| Crystal | Space group | Case | Theory | Computed band gap [eV] |
|---|---|---|---|---|
| Y2Sb | I4/mmm | (100) surface, 6.6 Å film | HISS+SOC | 0.00 |